Task: estimate the DD-r2SCANH with spin-orbit coupling result for Na2ZnSiO4 (space group Pc).
Answer: calculated band-gap energy 7.33 eV

Task: estimate the r2SCAN result for In2Cr3O12 (space group Pbcn).
Answer: calculated band-gap energy 2.81 eV

Task: estimate the HSE06 result for HgAsP (space group R3m).
Answer: calculated band-gap energy 0.87 eV

Task: estimate the r2SCAN+rVV10 result for LiHgZn2BS5 (space group P1).
Answer: calculated band-gap energy 2.54 eV